amorphous In-Ga oxide (In:Ga = 1:5), O atom (bonded to 1 In and 3 Ga at 1.87 to 2.28 Å), defect-free, quenched sample 7 by HSE06 on r2SCAN geometries (remark: such values missed their lab check; a learned potential made the glass) → ¹⁷O NMR quadrupolar coupling parameter C_Q -4.11 MHz
amorphous In-Ga-Zn oxide (In:Ga:Zn = 5:1:3), O atom (bonded to 1 In and 3 Zn at 2.01 to 2.10 Å), defect-free, quenched sample 6 by HSE06 on r2SCAN geometries (remark: such values missed their lab check; a learned potential made the glass) → ¹⁷O NMR quadrupolar coupling parameter C_Q 3.98 MHz
an extra Ti atom in amorphous Si2N2O, Fermi level at mid-gap by PBEsol on r2SCAN geometries (remark: not checked against measurements; a learned potential made the glass; the guest binds to a flaw of the glass in some cells) → equilibrium charge state 1 e
amorphous In-Ga-Zn-O (In:Ga:Zn = 1:3:6), O atom (bonded to 2 Ga and 1 Zn; 2.79 Å from the defect) at an O vacancy holding one H (charge -1; as H on metal; the missing O was bonded to 1 Ga and 3 Zn; nearest metals Zn at 1.9 Å, Zn at 2.0 Å, Ga at 2.1 Å, Zn at 2.7 Å and Ga at 2.8 Å) by LAK on r2SCAN geometries (remark: such values missed their lab check; a learned potential made the glass; metals trap two of the electrons, and in HSE06 such forms are almost never as stable as charge +1) → ¹⁷O NMR quadrupolar coupling parameter C_Q 4.51 MHz